Simulation summary

We ran TM on lead substituting for gallium in URhGa in P-62m, #189 (doped with 16.7% lead) and found that its density of states within about 0.4 eV of the Fermi level is 1.341 states/eV per atom, its spin polarisation near the Fermi level is 50.69 %, its net spin moment of the cell is 10.88 μB and its largest spin moment on one atom is 1.837 μB.
We ran r2SCAN+D3(BJ)-ATM on hafnium substituting for lanthanum in SrLaAgSe3 in C2/m, #12 (1 of 6 replaced) and found that its calculated widest gap near the Fermi level is 1.126 eV and its calculated gap between filled and empty levels is 0.000 eV.